DFT results

With PET-OMat-S (machine-learned potential), we obtain for the scheelite-type lead tungsten oxide (001) surface (space group I4$_1$/a) (d$_{slab}$ = 6.0 Å) a surface energy per unit area of 0.18 J/m².
With DFT-LDA, we obtain for the α-quartz silicon(IV) oxide (0001) surface (space group P3$_2$21) (d$_{slab}$ = 7.3 Å) (remark: doubtful: it includes the strain energy of another functional's geometry) a surface energy per unit area of 2.54 J/m². Experiment gives SiO2 (quartz, P3121) a mean surface energy of 0.78 J/m² (powder).
Calculations on the titanium (110) surface (space group Fm-3m) (d$_{slab}$ = 17.2 Å) with MEAM (force field) yield a surface energy per unit area of 2.27 J/m². Measurements on Ti (phase not stated) find a mean surface energy of 1.69 J/m² (at the melting point).
Calculations on the (10-10) surface of ScHf3 (space group P63/mmc) (11.1 Å film) with MACE-MPA-0 (machine-learned potential) yield a surface energy per unit area of 1.50 J/m².
With GGA-PBE, we obtain for the rhombohedral germanium(II) telluride (11-20) surface (d$_{slab}$ = 6.2 Å) (remark: doubtful: it includes the strain energy of another functional's geometry) a surface energy per unit area of 0.42 J/m².
With revPBE, we obtain for the AlSi$_2$SnY$_2$ (010) surface (space group C2/m) (d$_{slab}$ = 8.3 Å) a surface energy per unit area of 0.85 J/m².
With r²SCAN, we obtain for the zinc germanium dinitride (10-10) surface (space group R-3m) (d$_{slab}$ = 4.3 Å) a surface energy per unit area of 2.00 J/m².
With r2SCAN+D3(BJ), we obtain for the 4H-metallic silver (0001) surface (space group P6$_3$/mmc) (d$_{slab}$ = 11.7 Å) (remark: doubtful: it includes the strain energy of another functional's geometry) a surface energy per unit area of 1.29 J/m². When Ag (Fm-3m) is measured, the mean surface energy is 1.14 J/m² (crystal-vapour).
With r²SCAN, we obtain for the (11-20) surface of CdHgSeTe (space group P3m1) (6.8 Å film) a surface energy per unit area of 0.19 J/m².
Calculations on the (010) surface of MgZn2O3 (space group Imm2) (19.4 Å film) with GGA-PBEsol yield a surface energy per unit area of 1.07 J/m².
Calculations on the (010) surface of WMn (space group Cmm2) (4.2 Å film) with MACE-MPA-0 (machine-learned potential) yield a surface energy per unit area of 2.50 J/m².
With GGA-PBEsol, we obtain for the (110) surface of rock-salt CsCl (space group Fm-3m) (9.8 Å film) a surface energy per unit area of 0.20 J/m².
With r²SCAN, we obtain for the MnP-type platinum monosilicide (100) surface (d$_{slab}$ = 13.9 Å) a surface energy per unit area of 1.59 J/m².
With GGA-PBEsol, we obtain for the beta-niobium subnitride (10-10) surface (space group P-31m) (d$_{slab}$ = 18.2 Å) a surface energy per unit area of 3.02 J/m².
With MACE-MPA-0+D3(BJ) (machine-learned potential), we obtain for the barium disulfide (010) surface (space group C2/c) (d$_{slab}$ = 9.6 Å) a surface energy per unit area of 0.78 J/m².
Calculations on the (11-20) surface of TaSiC2 (space group P3m1) (4.8 Å film) with GGA-PBEsol yield a surface energy per unit area of 2.30 J/m².